First-principles data

| Formula | Case | Theory | Remark | Trap depth E<sub>c</sub> − E<sub>t</sub> (0/1−) [eV] | Trap level E<sub>t</sub> − E<sub>v</sub> (0/1−) [eV] |
|---|---|---|---|---|---|
| N_O in low-density a-InGaZnO<sub>4</sub> (5.53 g/cm³) | oxygen site, original nearest neighbors: Ga 1.85 Å, Zn 1.87 Å, Zn 1.97 Å | r2SCAN | a learned potential made the glass; not checked against measurements, and a related check on crystals missed; a single hole may be bound too weakly; one site in one model; in a larger cell the conduction band may take its electrons | -0.33 | 1.83 |